compound & symmetry & functional & field gradient Vzz (Pt) [×10²¹ V/m²] & field gradient's asymmetry (Pt) \\
\hline
Ni2RhPt & P4/mmm & DFT-r2SCAN & 8.92 & 0.00 \\